Q: What does MS2 give for hcp Lu?
A: The spin moment of Lu is 0.00 μB.